Fe2NiAs (I4/mmm), (100) surface, 3.5 Å film / r²SCAN+SOC / electronic DOS in a window of about ±0.2 eV centered on the Fermi energy: 0.569 states/eV per atom / maximum local spin moment: 3.113 μ_B / magnitude of the largest atomic orbital magnetic moment: 0.056 μ_B
Nb₂YO₆ (#12) / HSE06 / electronic DOS in a window of about ±0.2 eV centered on the Fermi energy: 0.275 states/eV per atom
PtSnNb2S8 (Pm), sheet, 1 layer / optB88-vdW / electronic DOS in a window of about ±0.2 eV centered on the Fermi energy: 0.343 states/eV per atom
RuHf₂Si₂ (#127), (100) surface, 18.8 Å film / LDA / electronic DOS in a window of about ±0.2 eV centered on the Fermi energy: 0.501 states/eV per atom
BiAu (#225), (110) surface, 6.2 Å film / HSE06 (remark: doubtful) / electronic DOS in a window of about ±0.2 eV centered on the Fermi energy: 0.358 states/eV per atom
AlPd₂ (#139), (001) surface, 14.8 Å film / r²SCAN (remark: doubtful) / electronic DOS in a window of about ±0.2 eV centered on the Fermi energy: 0.347 states/eV per atom
RuIrPd (P3m1), (11-20) surface, 8.1 Å film / r²SCAN / electronic DOS in a window of about ±0.2 eV centered on the Fermi energy: 1.224 states/eV per atom
CuRhTi₆ (#139), (100) surface, 8.5 Å film / HSE06 / electronic DOS in a window of about ±0.2 eV centered on the Fermi energy: 0.783 states/eV per atom
Rh (R-3m), (0001) surface, 6.5 Å film / rMS-RPBEl / electronic DOS in a window of about ±0.2 eV centered on the Fermi energy: 1.524 states/eV per atom
Ti4CoBi2 (I4/mcm), (101) surface, 8.7 Å film / LDA / electronic DOS in a window of about ±0.2 eV centered on the Fermi energy: 1.256 states/eV per atom
MnN (I4/m), (110) surface, 15.8 Å film / r²SCAN / electronic DOS in a window of about ±0.2 eV centered on the Fermi energy: 0.680 states/eV per atom
Mn₂CaNP (#63) / HSE06 / electronic DOS in a window of about ±0.2 eV centered on the Fermi energy: 0.317 states/eV per atom / spin polarisation near the Fermi level: 25.15 % / maximum local spin moment: 3.155 μ_B
Mg4In5Ga, (001) film, about 14 Å thick (on the ordered crystal's own axes) / HISS (remark: doubtful) / electronic DOS in a window of about ±0.2 eV centered on the Fermi energy: 0.310 states/eV per atom
In₄CuAu (#123), (101) surface, 11.1 Å film / r²SCAN / electronic DOS in a window of about ±0.2 eV centered on the Fermi energy: 0.438 states/eV per atom
Hf₂SeTe₃ (#6), 2D form, 3 layers / r²SCAN+D3(BJ) / electronic DOS in a window of about ±0.2 eV centered on the Fermi energy: 0.106 states/eV per atom
Pd₂ZrLaSb₂ (#164) / TM / electronic DOS in a window of about ±0.2 eV centered on the Fermi energy: 0.538 states/eV per atom